{"formula": "calcium fluoride", "sg": "Pnnm", "xc": "PET-OMAD-S (machine-learned potential)", "arithmetic mean of the Voigt and Reuss shear moduli [GPa]": 24.14, "Young's modulus E in the Hill approximation [GPa]": 64.66, "polycrystalline Poisson's ratio ν (Hill average)": 0.340, "speed of sound (longitudinal, polycrystalline) [km s⁻¹]": 5.998, "transverse sound velocity vt of the polycrystalline aggregate [km s⁻¹]": 2.957, "Debye temperature from elastic constants [K]": 395.1, "measured": "CaF2 (Fm-3m): Young's modulus 109.6 GPa (polycrystal, 298 K, Hill average computed from single-crystal elastic constants); CaF2 (fluorite, Fm-3m): shear modulus 42.5 GPa, Poisson's ratio 0.28, longitudinal speed of sound 6.68 km/s (isotropic polycrystal average), transverse speed of sound 3.66 km/s (polycrystal); CaF2 (phase not stated): Debye temperature 474 K (17 to 328 K, calorimetric, mean value fitted over the temperature range, heat capacity Debye fit)"}
{"formula": "1T-HfSe2", "sg": "P-3m1", "xc": "PBE+D3(BJ)", "arithmetic mean of the Voigt and Reuss shear moduli [GPa]": 26.94, "Young's modulus E in the Hill approximation [GPa]": 64.89, "elastic stiffness coefficient c11 [GPa]": 120.2, "elastic stiffness coefficient c12 [GPa]": 23.43, "elastic stiffness coefficient c13 [GPa]": 8.83}
{"formula": "Cd₂Se₃Zn", "sg": "P3m1", "xc": "Stillinger-Weber (force field)", "arithmetic mean of the Voigt and Reuss shear moduli [GPa]": 30.12, "Young's modulus E in the Hill approximation [GPa]": 77.00, "elastic stiffness coefficient c11 [GPa]": 107.9, "elastic stiffness coefficient c12 [GPa]": 39.78, "elastic stiffness coefficient c13 [GPa]": 32.84, "elastic stiffness coefficient c33 [GPa]": 96.38}
{"formula": "Ge₂N₂O", "sg": "Cmc2₁", "xc": "PBEsol", "arithmetic mean of the Voigt and Reuss shear moduli [GPa]": 60.60, "Young's modulus E in the Hill approximation [GPa]": 145.1}